{"compound": "gas-phase reaction NH3 + SiH(OSiH3)3 → H2 + Si(NH2)(OSiH3)3", "system": "second reactant: a molecular model of a hydride; surface modeled: silica", "method": "PBE0-D3(BJ)//ωB97X-D3(BJ)", "remark": "not checked against measurements", "Δ‡H at 298 K (singlet PES, referenced to separated reactants) [kJ/mol]": 123.3}
{"compound": "the gas-phase reaction SiH2Br2 + HF → SiH2FBr + HBr", "method": "r2SCAN-D4//PBE0-D3(BJ)", "remark": "not checked against measurements; the barrier from the reactants' complex may be much higher", "Δ‡H (one step, 298 K, from separated reactants) [kJ/mol]": 84.6}